Calculated properties

lead metastannate in R-3, No. 148, aluminum substitutional on tin, 1 in every 8 substituted by PBEsol (remark: doubtful: it relaxed to a cell whose proportions differ from the given one's by over 8%) → substitution energy -1.5 eV
Al7P2As5 in Imm2, No. 44, silicon substitutional on arsenic (site 3 of 3), 1 in every 10 substituted by LAK (remark: doubtful: it includes the strain energy of another functional's geometry) → substitution energy 2.5 eV
Cr2NiB2 in Immm, Co substituting for Ni, 1 in 7 by PET-OMat-S (machine-learned potential) → substitution energy -0.1 eV
HgMgSeTe in R3m, No. 160, indium substitutional on mercury, 1 in every 7 substituted by MS2 (remark: doubtful: it includes the strain energy of another functional's geometry) → substitution energy -0.3 eV
Rb3KNa2Bi2 in P3m1, Te substituting for Bi (site 1 of 2), 1 in 8 by PBEsol → substitution energy -1.1 eV
Mg6GaSn in P4/mmm, No. 123, germanium substitutional on tin, 1 in every 8 substituted by PET-OMat-S (machine-learned potential) → substitution energy 0.2 eV
SbAsTe3 in Pnma, No. 62, iodine substitutional on tellurium (next to 1 As and 2 Sb), 1 in every 24 substituted by r²SCAN+D3(BJ) (remark: doubtful) → substitution energy 0.0 eV
TiRuSi in Pnma, No. 62, niobium substitutional on titanium, 1 in every 8 substituted by BLYP (remark: doubtful: it includes the strain energy of another functional's geometry) → substitution energy 0.6 eV
NbS2H, selenium substitutional on sulfur in a sheet, 1 in every 18 substituted by HSE06 → substitution energy 0.1 eV
GaAlS2Se in Cm, No. 8, silicon substitutional on aluminum, 1 in every 6 substituted by r²SCAN+rVV10 (remark: doubtful: it includes the strain energy of another functional's geometry) → substitution energy 3.1 eV
Sr2AgAuO4 in C2/m, Na substituting for Sr, 1 in 6 by vdW-DF3-opt2 (remark: doubtful: it includes the strain energy of another functional's geometry) → substitution energy 4.0 eV
Co5Ge3 in P6_3/mcm, No. 193, zinc substitutional on germanium, 1 in every 12 substituted by r²SCAN → substitution energy -0.2 eV
WC-type zirconium monotelluride, cadmium substitutional on zirconium, 1 in every 18 substituted by PBEsol → substitution energy 2.9 eV
Ag5Cu4 in R3, Cd substituting for Ag (site 1 of 3), 1 in 20 by r²SCAN → substitution energy -0.2 eV
In7AlP2As6 in Pmm2, N substituting for P (next to 4 In), 1 in 4 by PET-MAD-S 1.6+D3(BJ) (machine-learned potential) → substitution energy 1.1 eV
beta-moly disilicide, iridium substitutional on silicon, 1 in every 18 substituted by PBEsol → substitution energy 1.6 eV